PBE+D3(BJ) predicts that a neutral Nb interstitial in NbS2Cl2 in C2/m (30-atom cell, from the pure elements) has a defect formation enthalpy ΔH_f of 0.26 eV.

PBE+D3(BJ) gives Vac_Se[0] (site 1 of 3) in hexagonal ordered MoS0.5Se1.5 in #187 (relative to the pure elements, supercell of 36 atoms) a defect formation enthalpy ΔH_f of 2.93 eV.

DFT-r2SCAN gives Cu_i[0] in monoclinic ordered Ge0.25Si0.75O2 in #5 (relative to the pure elements, supercell of 24 atoms) a defect formation enthalpy ΔH_f of 3.16 eV.

PET-OMat-S (machine-learned potential) gives Vac_Al[0] (site 4 of 4) in trigonal In2Al4N5P in #156 (relative to the pure elements, supercell of 36 atoms) a defect formation enthalpy ΔH_f of 1.97 eV.

SevenNet-l3i5 (machine-learned potential) predicts that a neutral Se vacancy (site 1 of 2) in 3R-MoSe2 in R3m (36-atom cell, Se-rich) (remark: doubtful: it includes the strain energy of another functional's geometry) has a defect formation enthalpy ΔH_f of 2.40 eV.

PET-MAD-S 1.6 (machine-learned potential) gives a neutral Zr vacancy (next to 2 C and 4 N) in Zr4CN3 in Pm-3m (32-atom cell, from the pure elements) a defect formation enthalpy ΔH_f of 4.49 eV.

PET-OMat-S (machine-learned potential) gives Li_i[0] in beta-Si3N4 in #176 (Si-rich environment, 28 atoms per supercell) a defect formation enthalpy ΔH_f of 0.04 eV.

TPSS gives a neutral Ga vacancy (site 4 of 5) in InGa5N6 in P1 (24-atom cell, from the pure elements) (remark: doubtful: it includes the strain energy of another functional's geometry) a defect formation enthalpy ΔH_f of 6.88 eV.